Computed values

| Compound | Symmetry | System | Method | Remark | Electron effective mass [mₑ] |
|---|---|---|---|---|---|
| Li2TiO3 | C2/c, No. 15 | -2.4% isotropic strain within the (001) plane | PBE | - | 0.99 |
| AlB7N8 | Fmm2, No. 42 | P = 2 GPa | GFN1-xTB (tight binding) | doubtful | 1.25 |